Computed values

Formula & Case & Method & Remark & Ionisation energy [eV] \\
\hline
Mo4Se3STe4 & sheet & rSCAN & doubtful & 5.90 \\